DFT results

transition-state theory on optB88-vdW//r²SCAN+rVV10 (no better than guessing on published processes) run on bare Cu(111) versus amorphous Al2O3 with 7.2 OH per nm², initial uptake of trimethylaluminium after the inhibitor acetic acid (100 Pa; a full layer wherever it stays), precursor at 10 Pa (remark: r2SCAN+rVV10 missed its lab check on sticking probabilities; first steps on ideal surfaces, not a film's selectivity; one patch of a glass that a learned potential made; the limits are for a further step that takes 1 s or no time; the slab has a lower form; this approach missed its lab check on selectivity; uptake on Al2O3 is rough; uptake on Cu(111) is rough) finished: lower limit of log10 of the uptake-rate ratio Cu(111)/Al2O3 at 150 °C = -4.7, orders of magnitude by which uptake on Cu(111) is faster than on Al2O3 at 150 °C, upper limit = 1.2